Calculated properties

Compound; Space group; Case; Theory; Result; experiment
(0001)-oriented Nb3Te4 surface; P6_3/m, No. 176; 5.5 Å slab; optB88-vdW; DOS near EF (about ±0.2 eV) 0.620 states/eV per atom; -
CuAl7; Cmmm; neutral Cu-on-Al antisite (next to 11 Al and 1 Cu), 32-atom cell; PBE; DOS near EF (about ±0.4 eV) 0.375 states/eV per atom; -
(0001)-oriented α-quartz silicon(IV) oxide surface; -; 9.1 Å slab; r²SCAN; electron affinity χ 4.40 eV; SiO2 (phase not stated): electron affinity 0.9 eV
ZnCdTe2; R3m, No. 160; neutral missing tellurium atom (next to 1 Cd and 3 Zn), supercell size: 28 atoms, reference: pure elements; PET-OMat-S (machine-learned potential); ΔEf 2.47 eV; -